| crystal | space group | theory | result |
|---|---|---|---|
| NiCr2Ti3P6O24 | P1 | r²SCAN+U | DOS effective mass m_d* of the conduction band 9.6 m_0; effective conduction band density of states (300 K) 7.4e+20 cm⁻³; energy difference from the first conduction band to the next with the same spin 0.06 eV; ΔE from CBM to opposite-spin CBM 0.02 eV; hole effective mass 13 m_0; hole density-of-states effective mass 7.9 m_0 |
| Rh2SbTe2 | P63/mmc | r²SCAN+rVV10 | ε_2 at 3 eV excluding the intraband (Drude) term 13; ε_2 at 5 eV excluding the intraband (Drude) term 6.1 |
| CoNi7Si8 | P-1 | r²SCAN | shortest Co–Si bond length 2.24 Å; shortest Ni–Si bond length 2.25 Å |
| Bi8InSr4 | Pmm2 | r²SCAN+rVV10 | average volume of strontium atoms by Bader partitioning 21.5 Å3; average volume of indium atoms by Bader partitioning 29.9 Å3; average volume of bismuth atoms by Bader partitioning 40.3 Å3 |
| C13H12N2O3 | P-1 | r²SCAN+rVV10 | N 2p orbital occupancy per atom 3.5; centroid of the occupied N 2p PDOS (E_VBM = 0) -4.94 eV |
| SrCaSn | P21/m | r²SCAN | average Sr Bader charge 1.33 e; average Ca Bader charge 1.29 e; average Sn Bader charge -2.62 e |
| Y2CuO4 | I4/mmm | r²SCAN | shortest Cu–O bond length 1.92 Å; shortest Y–O bond length 2.24 Å |
| VAl4O7 | Cmcm | HSE | calculated bandgap 2.5 eV |
| β-erbium dihydride | Fm-3m | r²SCAN | ω_p 5.02 eV; rms electron group velocity at E_F 7.36 ×10⁵ m/s; product of resistivity and mean free path 14.5 ×10⁻¹⁶ Ω m² |
| AuK5PoO2 | P4/mmm | r²SCAN shifted to the HSE06 gap with spin–orbit coupling | refractive index in the long-wavelength limit 1.88; electronic dielectric constant 3.54; n at 589 nm 1.99; optical birefringence (λ → ∞) 0.136; birefringence (λ = 589 nm) 0.193; direct absorption onset at α = 1 μm⁻¹ 2.63 eV |
| InZn2Hf | P4/mmm | r²SCAN | shortest Hf–Zn bond length 2.91 Å; shortest Zn–In bond length 2.91 Å |
| AlNb3C | Cmcm | r²SCAN | V/N 15 A^3/atom |